free-standing (100) slab of monoclinic (P21/c) HfO$_{2}$ with 6 cation layers, 27 Å² surface cell, 1 H$_{2}$O added to each of the top and bottom faces | one-shot HSE06 on r2SCAN+rVV10 orbitals and geometries (remark: not checked against measurements) | E$_{rel}$ w.r.t. monoclinic P21/c bulk and H$_{2}$O(g) at 0 K 219.8 meV per cation
unsupported (100) nanosheet comprising 6 cationic layers of antipolar Pbca-Hf$_{0.5}$Zr$_{0.5}$O$_{2}$, indexed using lattice parameters 10.0, 5.2 and 5.1 Å, alternating planes of hafnium and zirconium, uptake of 1 H$_{2}$O per 27 Å² cell on each face | r2SCAN+rVV10 (remark: not checked against measurements) | E$_{rel}$ w.r.t. monoclinic P21/c bulk and H$_{2}$O(g) at 0 K 299.0 meV per cation | polymorph energy of the bulk from which the slab was cut, measured from the monoclinic (P21/c) bulk 21.6 meV per cation
unsupported (010) nanosheet comprising 6 cationic layers of antipolar Pbca-ZrO$_{2}$, hkl in the 10.1 × 5.3 × 5.1 Å cell setting, 5 H$_{2}$O/51 Å² adsorbed on each face | one-shot HSE06 on r2SCAN+rVV10 orbitals and geometries (remark: not checked against measurements) | E$_{rel}$ w.r.t. monoclinic P21/c bulk and H$_{2}$O(g) at 0 K 23.0 meV per cation | polymorph energy of the bulk from which the slab was cut, measured from the monoclinic (P21/c) bulk 54.5 meV per cation